Simulation summary

MgO8V3 (Cm) by r²SCAN+U => VB effective density of states at room temperature 6.9e+20 per cm³, VB1–VB2 splitting in the spin channel of the VBM 1.00 eV, depth of the opposite-spin valence-band top below the VBM 1.05 eV
Au2Rb2Te4U (C2/m) by HSE06 => computed bandgap 1.35 eV
BaPd2SnS4 (I-42m) by r2SCAN => reflectivity at 450 nm 22 %, reflectivity at 550 nm 25 %, reflectivity at 633 nm 30 %, reflectivity at 650 nm 30 %
Ag7Al2Mg2 (Imm2) by r2SCAN => absorptive part of the interband relative permittivity at 0.5 eV 124, absorptive part of the interband relative permittivity at 0.75 eV 40, absorptive part of the interband relative permittivity at 1 eV 40, absorptive part of the interband relative permittivity at 1.25 eV 33, absorptive part of the interband relative permittivity at 1.5 eV 28, absorptive part of the interband relative permittivity at 2 eV 21